compound & symmetry & theory & result \\
\hline
CsTaAs2O8 & #12 & r²SCAN & formation enthalpy -2.01 eV per atom \\
C5H12GaN & #14 & r2SCAN+rVV10 & N-site V_zz -5.81 ×10²¹ V/m²; asymmetry parameter of the electric field gradient at N 0.81; magnitude of e²qQ/h at the N site 2.87 MHz; highest nuclear quadrupole resonance frequency of nitrogen 2.73 MHz; Ga-site V_zz -14.1 ×10²¹ V/m²; asymmetry parameter of the electric field gradient at Ga 0.69 \\
Ni-Mn-Ga compound Ni2MnGa & #139 & r²SCAN & Ni–Ga nearest-neighbor distance 2.51 angstrom; Ni–Mn nearest-neighbor distance 2.51 angstrom \\
Pb2K2Te2S & #12 & r2SCAN+rVV10 & mean energy of the filled tellurium 5s states measured from the valence band edge -10.69 eV; Te 5p orbital occupancy per atom 4.6; mean energy of the filled tellurium 5p states measured from the valence band edge -2.05 eV; S 3p orbital occupancy per atom 5.0; mean energy of the filled sulfur 3p states measured from the valence band edge -1.99 eV \\